Within r2SCAN, a neutral B interstitial in HfZr3NbN5 [R3m] (30-atom cell, from the pure elements) is found to have a formation energy of 3.7 eV.